formula	case	theory	remark	result
gaseous Ta(OMe)5	-	PBE0-D3(BJ)	-	smallest Ta-O interatomic distance, central atom to ligand 1.887 angstrom; longest tantalum-oxygen distance from centre to ligand 1.918 angstrom; partial charge on the central Ta from IAO population analysis 1.85 e; q_Bader(Ta), central atom 3.02 e
gaseous TaO(OH)3⁻	doublet, anion of: trihydroxooxotantalum	ωB97X-D3(BJ)	the ion is at best metastable	center-to-ligand d_min(Ta–O) 1.762 angstrom; center-to-ligand d_max(Ta–O) 2.004 angstrom; θ_min(O–Ta–O) 92 deg; max. bond angle O-Ta-O 143 deg
gaseous TaO(OMe)3⁺	doublet, cation of: trimethoxooxotantalum	ωB97X-D3(BJ)	-	center-to-ligand d_min(Ta–O) 1.822 angstrom; center-to-ligand d_max(Ta–O) 1.922 angstrom; θ_min(O–Ta–O) 103 deg; max. bond angle O-Ta-O 114 deg
gaseous Ta(OH)3⁻	doublet, anion of: trihydroxotantalum	ωB97X-D3(BJ)	the ion is at best metastable	center-to-ligand d_min(Ta–O) 1.957 angstrom; center-to-ligand d_max(Ta–O) 1.985 angstrom; θ_min(O–Ta–O) 112 deg; max. bond angle O-Ta-O 133 deg
gaseous TaO(OH)2⁺	singlet, cation of: dihydroxooxotantalum	ωB97X-D3(BJ)	-	center-to-ligand d_min(Ta–O) 1.685 angstrom; center-to-ligand d_max(Ta–O) 1.843 angstrom; θ_min(O–Ta–O) 108 deg; max. bond angle O-Ta-O 109 deg